| formula | space group | system | method | result |
|---|---|---|---|---|
| Fe2NiPt2Al | P2/m | (111) surface | r2SCAN meta-GGA | E_vac − EF 4.81 eV |
| GeSi2O6 | C2, monoclinic | (001) surface | band alignment (HSE06, as a correction to r²SCAN+rVV10) | lower of the HSE06 electron and hole injection barriers from GaAs 0.90 eV; HSE06 valence band offset (hole barrier) from GaAs at the most stable surface 4.46 eV; ΔEc relative to GaAs (HSE06, most stable surface) 0.90 eV |
| TaNb2Re3 | Pm, monoclinic | (110) surface | r2SCAN meta-GGA | γ_surf 3.01 J/m2 |
| HfTiZn3Ga2Ge | Pmmm, orthorhombic | - | r2SCAN meta-GGA | modulus of rigidity 69 GPa; Young's modulus (Y) 173 GPa |
| Nb13Co11Ge12 | Pm | - | r2SCAN meta-GGA | crystal density 8.79 g/cm^3; signed distance to the hull of all other phases (positive above) 131 meV/atom; cohesive energy (E_coh) 5.44 eV/atom; DOS at EF 0.42 per eV per atom |
| YHf3N5 | Cm, monoclinic | - | r2SCAN meta-GGA | magnetization M 0.00 μB per atom |
| CuSe | P63mc | compare: structure | LDA against the same structure relaxed again | LDA energy relative to the lower-energy structure reported for its trial 39 meV/atom |
| RbSc2Ti3N6 | P63/mmc, hexagonal | - | r2SCAN meta-GGA | crystal density 4.86 g/cm^3; signed distance to the hull of all other phases (positive above) 14 meV/atom; cohesive energy (E_coh) 6.02 eV/atom; DOS at EF 0.11 per eV per atom |
| IrO2H | R-3m, rhombohedral | - | r2SCAN meta-GGA | cell volume per atom 9.4 A^3/atom |
| Sc3Ti2Ge3 | Pnma, orthorhombic | (010) surface | r2SCAN meta-GGA | γ_surf 1.47 J/m2 |
| PbV2O7 | P-31c, trigonal | - | r²SCAN+U | formation energy from the elements -1.93 eV/atom |
| CrTi16V7O40 | P1, triclinic | - | r²SCAN+U | formation energy from the elements -3.03 eV/atom |
| Ag16Cd7Mn2Sn7Te24S6I2 | Cm, monoclinic | - | r2SCAN meta-GGA | crystal density 5.65 g/cm^3; signed distance to the hull of all other phases (positive above) 57 meV/atom; cohesive energy (E_coh) 2.76 eV/atom |
| antimony(V) oxide | P42/mnm, tetragonal | - | the study of doping limits (r²SCAN, against HSE06's band edges) | p-type doping limit above the VBM 1.67 eV |
| In2AlAs3 | C2221 | - | r²SCAN+rVV10 | crystal density 5.10 g/cm^3; signed distance to the hull of all other phases (positive above) 4 meV/atom; cohesive energy (E_coh) 3.48 eV/atom |
| Si7B5C7 | Cm, monoclinic | - | r2SCAN meta-GGA | modulus of rigidity 180 GPa; Young's modulus (Y) 420 GPa |